[DFT (LDA)] rutile VO2 in P42/mnm, (100) surface, 4.5 Å film: work function φ = 5.5 eV [expt.: VO2 (P21/c): work function 4.81 eV]
[DFT-PBEsol] TaWGeSi3 in Amm2: DOS within ~0.2 eV of E_F = 0.245 states/eV per atom
[r2SCAN+D3(BJ)] ZrSiTe in P4/nmm, sheet, 2 layers (remark: doubtful): work function φ = 4.8 eV
[DFT-r2SCAN] IrTe2 in C2/m: DOS within ~0.4 eV of E_F = 0.242 states/eV per atom